DFT results

Q: What does r2SCAN give for NbNi2Zn2 (Cmmm)?
A: The width of the energy range where the principal components of Re ε differ in sign is 0.00 eV and the avg. Im ε_inter for λ from 800 to 2500 nm is 47.